With r2SCAN0, we obtain for Al₃AsNP in #44 (ε_[010] = -0.5%, uniaxial) a theoretical energy gap of 2.10 eV.

With DD-PBE0, we obtain for cubic double perovskite AlO₆Sr₂Ta (pressure: 2 GPa) a theoretical direct band gap of 5.769 eV.

With HSE06, we obtain for GePtZr in #216 (-4.5% biaxial strain in (001), no Poisson relaxation) a theoretical direct band gap of 2.476 eV.

Calculations on wurtzite BeS (pressure: 1.5 GPa) with r2SCAN yield a theoretical energy gap of 4.05 eV. As measured, BeS (F-43m) at ambient pressure has a band gap of 5.5 eV.

Calculations on GeMo₃PtSi₃ in #99 with PBEsol yield an average DOS within approximately ±0.2 eV of the Fermi level of 0.715 states/eV per atom.

Calculations on Ruddlesden-Popper Ba2SnO4 in I4/mmm (+2% uniaxial strain along [110], other dimensions held) with HSE06+BSE yield an index of refraction at 589 nm (excitons included) of 2.145.

With MS-B86bl, we obtain for PbHg2ZnTe4 in P-4m2 (remark: doubtful: the gap is so narrow that the bands may be inverted) a directionally averaged hole effective mass (harmonic mean) of 0.219 m0.

With vdW-DF3-opt2, we obtain for As₃B₄N in #215 a volume of 11.6 Å3/atom.

With HSE06, we obtain for WC-type MoN in #187 (+2.25% [1-100]/[11-20] shear strain) a theoretical energy gap of 0.00 eV. In experiments on unstrained MoN (hexagonal, ordered, P63mc), the band gap is 0 eV (a metal, no gap).

Calculations on Al₂SSi in #122 with r2SCAN yield an elastic Debye temperature θD of 500.3 K.

Calculations on tetragonal GeS₂ in #122 with PBEsol on HSE06 bands with spin–orbit coupling yield an orientation-averaged electron mobility at 300 K of 22.89 cm²/(V s), a basal-plane electron mobility at 300 K of 19.56 cm²/(V s), an electron mobility along the c axis at 300 K of 29.54 cm²/(V s), a direction-averaged hole drift mobility at 300 K of 34.00 cm²/(V s), an in-plane (ab) hole mobility at 300 K of 29.27 cm²/(V s) and a hole mobility along the c axis at 300 K of 43.45 cm²/(V s).

Calculations on Ag₃K₃P₂ in #166 with PBEsol yield a ΔHf of -0.32 eV atom⁻¹.